compound	space group	case	functional	remark	result
Ti3Au	No. 123	in the Ti3Cu lattice	MACE-MPA-0 (machine-learned potential)	-	lowest optical phonon at the zone centre (negative if imaginary) 112.2 cm⁻¹
TiNb4	No. 166	-	HSE12	without LO-TO splitting	highest zone-center phonon frequency 210 cm-1
Ca2PdAu	No. 225	(110) biaxial strain, ε = +1%	DFT (r2SCAN)	-	lowest optical phonon at the zone centre (negative if imaginary) 47.94 cm⁻¹
KTlGeCl5Br	No. 44	in the RbTlGeCl5Br lattice	DFT (r2SCAN)	-	mean distance to the nearest neighbour 2.599 Å; mean distance from the K site to its 12 nearest neighbours 3.542 Å
Ti2Co	No. 139	P = 8 GPa	OFR2	-	density of states within about 0.2 eV of the Fermi level 0.775 states/eV per atom; mean Fermi velocity 3.286 10⁵ m/s; spin polarisation near the Fermi level 1.70 %; largest spin moment on one atom 0.649 μB
Pb3CdTe4	P4/mmm	-	PET-MAD-S 1.6 (machine-learned potential)	without LO-TO splitting	highest zone-center phonon frequency 120 cm-1
C5As4	No. 161	-	rVV10	-	bulk modulus 9 GPa
BAl3P3As	No. 25	-	DFT (r2SCAN)	without LO-TO splitting	highest zone-center phonon frequency 631 cm-1